Calculated properties

Formula & Symmetry & System & Theory & Remark & Result \\
\hline
otherwise adsorbate-free Si0.5Ge0.5(001) 2×1 surface, epitaxially strained to Si (−2.0%) & - & reaction SnH2* → SnH* + H* (decomposition of an adsorbed fragment; the group's H moves to a surface Si atom that is two bonds from its site) bridging the two atoms of one dimer (Si and Si), 2.36 nm² cell & RPBE//r²SCAN+rVV10 & r2SCAN+rVV10 missed its lab check on barriers; may be too high, as neighbouring dimers tilt alike at a saddle; may include a dimer's change of tilt; one random arrangement of the alloy & activation barrier 0.40 eV; reverse barrier 1.07 eV \\
amorphous HfO2 surface bearing 6.7 OH per square nanometre & - & etch step *Hf + *OH + HCl(g) → *Hf-Cl + H2O(g) (HCl turning OH into H2O), 1.19 nm² cell & rev-vdW-DF2//r²SCAN+rVV10 & not checked against measurements; one patch of a glass that a learned potential made & reaction energy (from the separated reactants to the separated products) 0.48 eV; reaction energy (from the separated reactants to the separated products, at the best site found) -0.64 eV; reaction energy (from the separated reactants to the adsorbed products, before desorption) -0.56 eV \\
gas-phase reaction CH2CCHNH2 → CHCCHNH + H2 & - & - & transition-state theory on CCSD(T)//PBE0-D3(BJ) with Lindemann falloff & the same calculation in ωB97M-V missed its lab check on main-group rates & log10 of the rate constant in s⁻¹ (300 °C, in 100 Pa of N2) -14.2 \\
rhombohedral YOF & - & Bi dopant on an Y site (BiY) & HSE06 hybrid DFT & a charge may not be stable & zero phonon line (electron capture at charge +1) 5.35 eV; relaxation energy (electron capture at charge +1) 1.21 eV; mean phonon energy (electron capture at charge +1) 64 meV; lower bound on the Huang Rhys factor (electron capture at charge +1) 18.9; classical barrier to nonradiative capture (electron capture at charge +1) 3.55 eV; emission peak if radiative (electron capture at charge +1) 4.14 eV \\
α-cristobalite SiO2(101) with 4.9 single silanols per nm² & - & band of the symmetric C-H stretch of CH3 bonded to N (6 modes per cell) at the reacting site after the step O-H* + HfCp(NMe2)3 → O-Hf(NMe2)3* + CpH, 1.6 nm² cell & r²SCAN+rVV10 & such values missed their lab check in r2SCAN+rVV10; the product may have lower forms & harmonic wavenumber of the band's lowest mode 2921 cm-1; harmonic wavenumber of the band's highest mode 2961 cm-1 \\
tetragonal Nb4N3 & I4/mmm & F interstitial migration, at rest F takes a site of N and pushes that atom out, in the fastest direction, nearly isotropic, under 1 bar each of HF and H2, as if the solution stayed dilute and no compound formed & PBEsol + harmonic transition-state theory on rescaled r²SCAN geometries and vibrations & not checked against measurements; the lowest interstitial has a host atom off its site, which may take a high barrier to reach & log10 of the permeability in atoms/(m s) (100 °C) -49.4; log10 of the permeability in atoms/(m s) (400 °C) -19.4; log10 of the permeability in atoms/(m s) (800 °C) -5.3 \\
β-Si3N4 & P63/m & interstitial Rh atom (Rh_i), charge +1, spin 1, about S6 symmetry, nucleus: Si with 4 N at 1.71 to 1.76 Å, 2.81 Å from the atom with the most spin, mean of 6 alike & HSE06 hybrid DFT & - & net spin on the atom (in its Voronoi cell) -0.003 electrons; net p spin on the atom (in its PAW sphere) -0.001 electrons \\
gaseous BHBr & - & name: bromohydridoboron & binary-encounter-Bethe (BEB) theory on G0W0 levels//ωB97X-D3(BJ) & not checked against measurements & total electron-impact ionization cross section at 70 eV 6.65 Å²; total electron-impact ionization cross section at 100 eV 6.21 Å²; total electron-impact ionization cross section at 200 eV 4.63 Å²; total electron-impact ionization cross section at 500 eV 2.59 Å²; total electron-impact ionization cross section at 1000 eV 1.54 Å² \\